CrIr3(0001) slab (No. 194), 8.5 Å thick layer; LDA (remark: doubtful: it includes the strain energy of another functional's geometry); surface energy: 3.11 J/m²
Zr3Co4Si4 (Immm); MACE-MPA-0 (machine-learned potential); elastic Debye temperature: 563.1 K
Ni5GeSi (P4/mmm); AM05; density of states within about 0.4 eV of the Fermi level: 0.457 states/eV per atom
Al3CoRu2(101) slab (No. 123), 8.4 Å thick layer; PBEsol; work function: 4.16 eV
MnPt5(010) slab (No. 65), 11.7 Å thick layer; PBEsol; mean distance to the nearest neighbour: 2.682 Å; distance between the film's outermost nuclei: 9.557 Å; shortest distance between two atoms: 2.652 Å
TaMo (C2/m); PBEsol; calculated band gap: 0.00 eV
NbTa2(100) slab (No. 139), 8.2 Å thick layer; HSE06; density of states within about 0.2 eV of the Fermi level: 0.628 states/eV per atom
AlInSc (No. 187), neutral In on the Sc site, 36-atom cell, μi = μi(pure element); revTPSS (remark: doubtful: it includes the strain energy of another functional's geometry); formation energy: 1.89 eV
F3FrSr (No. 221); DD-r²SCANH; calculated widest gap near the Fermi level: 11.08 eV; calculated gap between filled and empty levels: 11.08 eV
Mo4S6SeTe (No. 1); BEEF-vdW; hole mass (harmonic mean over directions): 0.985 m_e
MnNb3S6 (No. 182), Cu at the Mn position, 1 out of 4; r2SCAN; density of states within about 0.4 eV of the Fermi level: 0.403 states/eV per atom; spin polarisation near the Fermi level: 30.88 %; net spin moment of the cell: 12.29 μB; largest spin moment on one atom: 4.246 μB
BaGa2O4 (No. 227); PBEsol+D3; mean electron effective mass: 0.27 electron masses
Au2BiY2 (No. 127); MS-PBEl (remark: doubtful: it includes the strain energy of another functional's geometry); formation energy: -0.94 eV per atom
VCoSi (P63mc); r2SCAN; formation energy: -0.47 eV per atom
H10MgO10P2 (No. 2), Ge at the P position, 1 out of 4; LDA; net spin moment of the cell: 1 μB; largest spin moment on one atom: 0.198 μB
Al5As4GaP2 (No. 156), neutral Al on the P site (next to 4 Al), periodic cell with 48 atoms; v2-sregTM (remark: doubtful); calculated widest gap near the Fermi level: 0.404 eV
Au2MgMn(110) slab (No. 225), 9.0 Å thick layer; r²SCAN+rVV10; net magnetic moment: 1.13 μB per atom
Bi2MnSr (No. 5), neutral Mn vacancy (site 2 of 2), periodic cell with 32 atoms; HSE06; largest spin moment on one atom: 4.255 μB
Sn4Sr3Zn2, (110) surface slab, thickness: approx. 9 Å, indexing: ordered cell, substitution: Pb for outermost Sn; LDA; density of states within about 0.2 eV of the Fermi level: 0.518 states/eV per atom
Mg2Cd4Se2S3Te (Cm); PBEsol; hole mass (harmonic mean over directions): 0.374 m_e; energy of mixing from Mg2Cd4Se5Te and Mg2Cd4S5Te in the Cm structure: -2.427 meV/atom
ordered SrSe0.8Te0.2(100) slab (No. 87), 5.0 Å thick layer; PBEsol+D3(BJ); ionization potential: 4.23 eV
Y4ZnAl3 (P4/mmm), (110) surface, 5.0 Å film; r²SCAN+SOC (remark: doubtful); density of states within about 0.2 eV of the Fermi level: 0.723 states/eV per atom
ScSn3 (P63/mmc); HSE06; density of states within about 0.4 eV of the Fermi level: 0.449 states/eV per atom
MoPt2SiGe2 (Pmc21), (010) surface, 9.3 Å film; HSE06; calculated band gap: 0.00 eV